Simulation summary

crystal	case	theory	remark	result
breaking of the Ti-O bond in a cluster model of TiO₂, TiF₃-OTi(OH)₃, on reaction with HCl in the aqueous phase	3 additional explicit water molecules, 1 M preassociated etchant, incoming ligand binds to the metal first	ωB97M-V/C-PCM//B3LYP-D4	this method missed its lab check; the metal has fewer neighbors than in many solids, so may react far more easily than its film; the metal may hold too few waters; ωB97M-V's barriers on metals are below measured ones; forms with a further bridge, which can be much lower, were left out	Gibbs energy barrier at 25 °C (largest rise from the reactants or any minimum reached first) 64.8 kJ/mol; log10 of the Eyring rate per bond in s⁻¹ (25 °C, 1 mol/L of preassociated etchant) 1.4
aqueous cleavage of the Si-O bond of Si(C(CH3)3)(OH)2-OSiH3 (a cluster model of a low-k film or a silane's monolayer) by water	associative reaction in pure water with 3 more waters included explicitly	ωB97M-V/SMD//B3LYP-D4	this method missed its lab check	Gibbs energy barrier at 25 °C (largest rise from the reactants or any minimum reached first) 119.3 kJ/mol; log10 of the Eyring rate per bond in s⁻¹ (25 °C, in pure water) -8.1
the aqueous cleavage of the Mo-O bond of MoO2(OH)-OMoO2OH (a cluster model of MoO3) by HF2⁻	4 further explicit waters, etchant at 1 mol/L, a path on which the metal first binds the new group	LC-ωPBE-D3(BJ)/SMD//B3LYP-D4	this method missed its lab check; the metal has fewer neighbors than in many solids, so may react far more easily than its film; the metal may hold too few waters; ωB97M-V's barriers on metals are below measured ones; forms with a further bridge, which can be much lower, were left out	Gibbs energy barrier at 25 °C (largest rise from the reactants or any minimum reached first) 26.3 kJ/mol; log10 of the Eyring rate per bond in s⁻¹ (25 °C, 1 mol/L of etchant) 8.2
aqueous cleavage of the Si-O bond of Si(CH3)(OH)2-OSiH3 (a cluster model of a low-k organosilicate) by H2O2 (keeping its O-O bond)	1 M etchant, 3 more waters treated explicitly, associative channel	ωB97M-V/C-PCM//B3LYP-D4	this method missed its lab check	Gibbs energy barrier at 25 °C (largest rise from the reactants or any minimum reached first) 101.1 kJ/mol; log10 of the Eyring rate per bond in s⁻¹ (25 °C, 1 mol/L of etchant) -4.9
Si(CH₂CH₂CF₃)(OH)₂-OSiH₃ + HF + H₃O⁺ Si-O bond-cleavage step in water, on a cluster model of a low-κ film or silane monolayer	associative reaction path, 1 M etchant as a preformed complex, 3 added explicit waters	ωB97M-V/SMD//B3LYP-D4	this method missed its lab check	Gibbs energy barrier at 25 °C (largest rise from the reactants or any minimum reached first) 70.4 kJ/mol; log10 of the Eyring rate per bond in s⁻¹ (25 °C, 1 mol/L of preassociated etchant) 0.5
Ge–Ge scission by HF in aqueous media (germanium modeled as the GeH₂(GeH₃)–GeH₃ cluster)	extra explicit H2O: 6, etchant: 1 mol/L, pathway: direct, no adduct	ωB97M-V/C-PCM//B3LYP-D4	this method missed its lab check; ωB97M-V's barriers for Ge and SiGe are far above those from measured etch rates	Gibbs energy barrier at 25 °C (largest rise from the reactants or any minimum reached first) 166.7 kJ/mol; log10 of the Eyring rate per bond in s⁻¹ (25 °C, 1 mol/L of etchant) -16.4
the aqueous oxidation of the Si-Ge bond of SiH(GeH3)2-GeH3 (a cluster model of SiGe) by H2O2 with HF	3 further explicit waters, etchant at 1 mol/L, its parts already together, an alternative to the lowest path found, one-step oxidation	LC-ωPBE-D3(BJ)/SMD//B3LYP-D4	this method missed its lab check; ωB97M-V's barriers for Ge and SiGe are far above those from measured etch rates	Gibbs energy barrier at 25 °C (largest rise from the reactants or any minimum reached first) 160.4 kJ/mol
the aqueous cleavage of the Al-Sb bond of Al(OH)2(H2O)-SbH2 (a cluster model of AlSb) by H3PO4	3 further explicit waters, etchant at 1 mol/L, a path on which the metal first binds the new group	LC-ωPBE-D3(BJ)/SMD//B3LYP-D4	this method missed its lab check; the metal has fewer neighbors than in many solids, so may react far more easily than its film; the metal may hold too few waters; ωB97M-V's barriers on metals are below measured ones	Gibbs energy barrier at 25 °C (largest rise from the reactants or any minimum reached first) 35.5 kJ/mol; log10 of the Eyring rate per bond in s⁻¹ (25 °C, 1 mol/L of etchant) 6.6
wet-chemical Si-H bond oxidation by aqueous H₂O₂ in a Si(SiH₃)₃-H cluster representing silicon	3 additional explicit water molecules, 1 M etchant, stepwise oxidation, alternative to the lowest pathway found	r2SCAN-D4/SMD//B3LYP-D4	this method missed its lab check	Gibbs energy barrier at 25 °C (largest rise from the reactants or any minimum reached first) 112.8 kJ/mol
the aqueous cleavage of the Si-O bond of Si(OSiH3)(OH)2-OSiH3 (a cluster model of SiO2) by water	no further explicit waters, etchant at 1 mol/L, associative path	DLPNO-CCSD(T)/CBS//B3LYP-D4 plus ωB97M-V/SMD solvation	this method missed its lab check	Gibbs energy barrier at 25 °C (largest rise from the reactants or any minimum reached first) 153.2 kJ/mol; log10 of the Eyring rate per bond in s⁻¹ (25 °C, in pure water) -14.0
aqueous cleavage of the Si-Ge bond of Si(OH)2-Ge on an edge of a ten-atom cage cut from silicon and capped with H, as on a (100) face, with Si elsewhere (a cluster model of SiGe) by water	associative reaction in pure water with 3 more waters included explicitly	ωB97M-V/SMD//B3LYP-D4	this method missed its lab check; ωB97M-V's barriers for Ge and SiGe are far above those from measured etch rates	Gibbs energy barrier at 25 °C (largest rise from the reactants or any minimum reached first) 48.7 kJ/mol; log10 of the Eyring rate per bond in s⁻¹ (25 °C, in pure water) 4.3
breaking of the Al-O bond in a cluster model of Al₂O₃, AlF₂(H₂O)-OAl(OH)₂(H₂O), on reaction with HCl in the aqueous phase	3 additional explicit water molecules, 1 M preassociated etchant, incoming ligand binds to the metal first	LC-ωPBE-D3(BJ)/SMD//B3LYP-D4	this method missed its lab check; the metal has fewer neighbors than in many solids, so may react far more easily than its film; the metal may hold too few waters; ωB97M-V's barriers on metals are below measured ones; forms with a further bridge, which can be much lower, were left out	Gibbs energy barrier at 25 °C (largest rise from the reactants or any minimum reached first) 58.7 kJ/mol; log10 of the Eyring rate per bond in s⁻¹ (25 °C, 1 mol/L of preassociated etchant) 2.5
Si–N bond scission in SiF₃-NHBH₂, a molecular model of SiBN, via acidic hydrolysis with H₃O⁺ in water	1 M etchant, 3 more waters treated explicitly, associative channel	r2SCAN-D4/SMD//B3LYP-D4	this method missed its lab check; probably too high, as the hydronium must stay beside the bond; ωB97M-V's Si-N barriers are far below those from measured etch rates	Gibbs energy barrier at 25 °C (largest rise from the reactants or any minimum reached first) 89.0 kJ/mol; log10 of the Eyring rate per bond in s⁻¹ (25 °C, 1 mol/L of etchant) -2.8
wet-chemical oxidation of the Ge-Si bond in SiGe (GeH₃-SiH₃ cluster) by F⁻-containing aqueous H₂O₂	stepwise oxidation mechanism, with 3 additional explicit waters, etchant as a preformed complex at 1 M	ωB97M-V/SMD//B3LYP-D4	this method missed its lab check; ωB97M-V's barriers for Ge and SiGe are far above those from measured etch rates	Gibbs energy barrier at 25 °C (largest rise from the reactants or any minimum reached first) 96.5 kJ/mol; log10 of the Eyring rate per bond in s⁻¹ (25 °C, 1 mol/L of preassociated etchant) -4.1
aqueous cleavage of the Si-C bond of Si(OH)2-CH2 in the ring Si(OH)2CH2(SiH2CH2) (a cluster model of SiC or SiCO) by HF	dissociative alternative pathway (not the lowest found), 3 added explicit waters, etchant concentration 1 M	DLPNO-CCSD(T)/CBS//B3LYP-D4 plus ωB97M-V/SMD solvation	this method missed its lab check; rough, as a constrained structure stands in for a saddle	Gibbs energy barrier at 25 °C (largest rise from the reactants or any minimum reached first) 128.3 kJ/mol
H₃PO₄-facilitated water attack on cluster-modeled SiO₂ (Si(OSiH₃)(OH)₂-OH) with Si-O bond rupture in an aqueous medium	1 M etchant, 3 more waters treated explicitly, associative channel, distinct from the lowest-lying path found	ωB97M-V/SMD//B3LYP-D4	this method missed its lab check; the vibrations don't confirm a saddle	Gibbs energy barrier at 25 °C (largest rise from the reactants or any minimum reached first) 80.1 kJ/mol
the aqueous cleavage of the Si-N bond of Si(NH2)(OH)2-NH2 (a cluster model of silicon nitride) by H2PO4⁻	3 further explicit waters, etchant at 1 mol/L, associative path	r2SCAN-D4/SMD//B3LYP-D4	this method missed its lab check; ωB97M-V's Si-N barriers are far below those from measured etch rates	Gibbs energy barrier at 25 °C (largest rise from the reactants or any minimum reached first) 21.8 kJ/mol; log10 of the Eyring rate per bond in s⁻¹ (25 °C, 1 mol/L of etchant) 9.0
the aqueous cleavage of the Si-Si bond of Si(OH)F-Si on an edge of a ten-atom cage cut from silicon and capped with H, as on a (100) face (a cluster model of silicon) by water (helped by H3PO4)	3 further explicit waters, etchant at 1 mol/L, associative path	LC-ωPBE-D3(BJ)/SMD//B3LYP-D4	this method missed its lab check	Gibbs energy barrier at 25 °C (largest rise from the reactants or any minimum reached first) 102.9 kJ/mol; log10 of the Eyring rate per bond in s⁻¹ (25 °C, 1 mol/L of etchant) -5.2
NH₃-facilitated water attack on cluster-modeled SiGe (Ge(OH)₃-SiH₃) with Ge-Si bond rupture in an aqueous medium	1 M etchant, 3 more waters treated explicitly, associative channel	r2SCAN-D4/SMD//B3LYP-D4	this method missed its lab check; ωB97M-V's barriers for Ge and SiGe are far above those from measured etch rates	Gibbs energy barrier at 25 °C (largest rise from the reactants or any minimum reached first) 112.9 kJ/mol; log10 of the Eyring rate per bond in s⁻¹ (25 °C, 1 mol/L of etchant) -7.0
aqueous cleavage of the Si-O bond of SiF-O at a bridgehead of the cage Si(OSiH2O)3SiH (a cluster model of SiO2) by HF2⁻	1 M etchant, 3 more waters treated explicitly, associative channel, distinct from the lowest-lying path found	ωB97M-V/SMD//B3LYP-D4	this method missed its lab check	Gibbs energy barrier at 25 °C (largest rise from the reactants or any minimum reached first) 42.2 kJ/mol
hydrolysis of the Si–N bond in the silicon nitride cluster model Si(NH₂)₃-NH₂ by water in aqueous solution	associative reaction in pure water with 4 more waters included explicitly	PBE0-D3(BJ)/SMD//B3LYP-D4	this method missed its lab check; ωB97M-V's Si-N barriers are far below those from measured etch rates	Gibbs energy barrier at 25 °C (largest rise from the reactants or any minimum reached first) 70.4 kJ/mol; log10 of the Eyring rate per bond in s⁻¹ (25 °C, in pure water) 0.5
the aqueous cleavage of the Ge-O bond of Ge(OH)3-OSiH3 (a cluster model of SiGe's oxide) by HF2⁻	4 further explicit waters, etchant at 1 mol/L, associative path	LC-ωPBE-D3(BJ)/SMD//B3LYP-D4	this method missed its lab check	Gibbs energy barrier at 25 °C (largest rise from the reactants or any minimum reached first) 43.0 kJ/mol; log10 of the Eyring rate per bond in s⁻¹ (25 °C, 1 mol/L of etchant) 5.3
the aqueous cleavage of the Si-H bond of SiH2(NH2)-H (a cluster model of hydrogen-rich nitride or polysilazane) by HF	3 further explicit waters, etchant at 1 mol/L, a second alternative to the lowest path found, associative path	LC-ωPBE-D3(BJ)/SMD//B3LYP-D4	this method missed its lab check	Gibbs energy barrier at 25 °C (largest rise from the reactants or any minimum reached first) 115.0 kJ/mol
aqueous cleavage of the Ge-Ge bond of GeH(GeH₃)₂-GeH₃ (a cluster model of germanium) by acid hydrolysis with H₃O⁺	microsolvated by 3 additional H2O, c(etchant) = 1 mol/L, dissociative path	ωB97M-V/SMD//B3LYP-D4	this method missed its lab check; ωB97M-V's barriers for Ge and SiGe are far above those from measured etch rates	Gibbs energy barrier at 25 °C (largest rise from the reactants or any minimum reached first) 193.0 kJ/mol; log10 of the Eyring rate per bond in s⁻¹ (25 °C, 1 mol/L of etchant) -21.0; log10 of the second-order Eyring rate constant per bond in L mol⁻¹ s⁻¹ (25 °C, dilute limit) -21.0